Simulation summary

Formula; Case; Functional; Remark; Binding energy (positive if bound) relative to 2 separate atoms of interstitial F 5.4 Å into the amorphous SiO2 (Fermi level at the VBM of amorphous InGaZnO4) [eV]; Binding energy (positive if bound) relative to 2 separate atoms of interstitial F 5.4 Å into the amorphous SiO2 (Fermi level at mid-gap of amorphous InGaZnO4) [eV]; Binding energy (positive if bound) relative to 2 separate atoms of interstitial F 5.4 Å into the amorphous SiO2 (Fermi level at the CBM of amorphous InGaZnO4) [eV]
model 2 of an O vacancy with added 2 F near the a-SiO2/a-InGaZnO4 interface; 5.7 Å into the a-SiO2 from interface 2; r²SCAN; "one site in one model; not checked against measurements"; 5.45; 6.96; 7.84